DFT results

At the HSE06, on the structure from r²SCAN+rVV10 level, ScAu<sub>3</sub>Cl<sub>6</sub> (space group R-3, #148) shows an electronic permittivity in HSE06 of 4.35.
According to HSE06, on the structure from r²SCAN, KPt<sub>5</sub>C<sub>11</sub>N<sub>11</sub> (space group C2, #5) has an electronic permittivity in HSE06 of 3.11.
At the HSE06, on the structure from r²SCAN level, Re<sub>2</sub>SnO<sub>9</sub> (space group C2/c, #15) shows an electronic permittivity in HSE06 of 3.04.
According to HSE06, on the structure from r²SCAN, SrBO<sub>4</sub>Cl (space group Cm, #8) has an electronic permittivity in HSE06 of 2.48.
At the HSE06, on the structure from r²SCAN level, HfO(ClO2)2 (space group I212121) shows an electronic permittivity in HSE06 of 2.93.
At the HSE06, on the structure from r²SCAN level, lead squarate (space group P4/mmm, #123) shows an electronic permittivity in HSE06 of 4.01.
According to HSE06, on the structure from r²SCAN+rVV10, TlKO (space group C2/m, #12) has an electronic permittivity in HSE06 of 4.55.
At the HSE06, on the structure from r²SCAN level, TaBiOF<sub>6</sub> (space group Pnma, #62) shows an electronic permittivity in HSE06 of 2.94.
At the HSE06, on the structure from r²SCAN level, AsPO4 (space group Cc) shows an electronic permittivity in HSE06 of 3.12.
According to HSE06, on the structure from r²SCAN+rVV10, LiBe<sub>2</sub>BO<sub>3</sub>F<sub>2</sub> (space group R32, #155) has an electronic permittivity in HSE06 of 1.76.
According to HSE06, on the structure from r²SCAN, BeHg<sub>2</sub>BiF<sub>7</sub> (space group P1, #1) has an electronic permittivity in HSE06 of 3.01.
According to HSE06, on the structure from r²SCAN, Re<sub>3</sub>Sr<sub>2</sub>O<sub>12</sub>Cl (space group P-1, #2) has an electronic permittivity in HSE06 of 2.56.
At the HSE06, on the structure from r²SCAN level, TlClO<sub>2</sub> (space group Cmcm, #63) shows an electronic permittivity in HSE06 of 3.54.
According to HSE06, on the structure from r²SCAN, BiZn2O2(PO4) (space group Pnma) has an electronic permittivity in HSE06 of 3.61.
At the HSE06, on the structure from r²SCAN+rVV10 level, half-Heusler lithium zinc antimonide shows an electronic permittivity in HSE06 of 11.57.
At the HSE06, on the structure from r²SCAN level, strontium metatantalate (space group P-31m, #162) shows an electronic permittivity in HSE06 of 3.57.
At the HSE06, on the structure from r²SCAN level, Lu<sub>4</sub>Na<sub>7</sub>Rb<sub>5</sub>F<sub>24</sub> (space group P2, #3) shows an electronic permittivity in HSE06 of 1.97.
According to HSE06, on the structure from r²SCAN, Na<sub>2</sub>ZnN<sub>12</sub> (space group C2/m, #12) has an electronic permittivity in HSE06 of 2.52.
At the HSE06, on the structure from r²SCAN+D4 level, β-GaO(OH) (space group Pmn21) shows an electronic permittivity in HSE06 of 3.53.
According to HSE06, on the structure from r²SCAN, K4B10O15(OH)4 (space group C2/c) has an electronic permittivity in HSE06 of 2.29.
At the HSE06, on the structure from r²SCAN+rVV10 level, Al<sub>2</sub>TeSe<sub>4</sub> (space group I4/m, #87) shows an electronic permittivity in HSE06 of 7.90.
At the HSE06, on the structure from r²SCAN level, ZrHf<sub>2</sub>S<sub>6</sub> (space group P-31m, #162) shows an electronic permittivity in HSE06 of 6.58.
At the HSE06, on the structure from r²SCAN level, KLiZnN<sub>12</sub> (space group I222, #23) shows an electronic permittivity in HSE06 of 2.23.
According to HSE06, on the structure from r²SCAN, VSrO<sub>2</sub>N (space group P4mm, #99) has an electronic permittivity in HSE06 of 5.18.